[PBEsol] Sb2STe2, neutral S vacancy (3-fold site) in a sheet, 40-atom cell, from the pure elements: defect formation enthalpy ΔHf = 1.22 eV
[HISS] CaSb (R3m), (11-20) surface, 4.8 Å film (remark: doubtful: it includes the strain energy of another functional's geometry): surface energy σ = 0.66 J/m^2
[SevenNet-0+D3(BJ) (machine-learned potential)] CsScHgF6 (P312): ΔHf = -2.87 eV/atom
[v2-sregTM] Mg2Ir2Al (Immm), (010) surface plane, 8.3 Å slab: N(E) within ~0.2 eV of EF = 0.890 states/eV per atom
[r2SCAN] RuAsSe (P2_1/c), (001) surface plane, 11.3 Å slab (remark: doubtful): work function Φ = 4.93 eV
[r2SCAN+D4+SOC] Ag4CuAl3 (P2/m), (110) surface plane, 4.9 Å slab: calculated energy gap = 0.00 eV
[PBEsol] BaFeO6I (P312), neutral Ba interstitial, 27-atom cell (remark: not the ground state): total spin magnetic moment of the cell = 13 μB, maximum site-projected spin moment = 3.715 μB
[PET-OMat-S (machine-learned potential)] HgBiAs (P3m1) (remark: doubtful: it relaxed to a cell whose proportions differ from the given one's by over 8%): lowest ω_opt(Γ) (< 0 if imaginary) = 49.03 1/cm
[r2SCAN] SrRuIrSi2 (I-4m2), (100) surface plane, 10.4 Å slab: average nearest-neighbor distance ⟨dNN⟩ = 2.520 angstrom, film thickness (nucleus to nucleus) = 8.832 angstrom, shortest interatomic contact = 2.310 angstrom
[r2SCAN+rVV10] Ba2LaTaO6 (R-3), Fe_Ta, 1-in-4 replacement (remark: doubtful: it includes the strain energy of another functional's geometry): substitution energy = 7.25 eV
[AM05] Ga2Mg5Bi (I4/mmm) (remark: doubtful: it includes the strain energy of another functional's geometry): ΔHf = -0.09 eV/atom
[vdW-DF] magnesiocoulsonite (MgV2O4), Ca_V, 25% Ca-doped (remark: not the ground state): N(E) within ~0.4 eV of EF = 0.499 states/eV per atom, spin polarization near EF = 98.54 %, total spin magnetic moment of the cell = 5 μB, maximum site-projected spin moment = 1.541 μB
[HISS] Ba3InSe4Cl (I4/mcm), Li_i^{×}, 36-atom supercell: calculated largest spacing between adjacent energy levels near the Fermi level = 2.225 eV, calculated electronic gap between occupied and empty levels = 0.936 eV, total spin magnetic moment of the cell = 1 μB, maximum site-projected spin moment = 0.174 μB
[r2SCAN] La3Se2S (P-3m1), Va_S^{×}, 24-atom supercell: N(E) within ~0.4 eV of EF = 0.606 states/eV per atom
[HISS] Zr3Co2Zn (P4/mmm), Co_Zr^{×} (next to 8 Co and 6 Zr), 24-atom supercell: spin polarization near EF = 41.57 %, maximum site-projected spin moment = 2.497 μB
[PBEsol+U+D3] Sr2CuO2Cl (R-3m), F_O, 1-in-8 replacement: total spin magnetic moment of the cell = 1 μB, maximum site-projected spin moment = 0.394 μB